Calculated properties

compound, space group, functional, density of states within about 0.4 eV of the Fermi level [states/eV per atom]
Nb2CN, R-3m, vdW-DF-cx, 0.320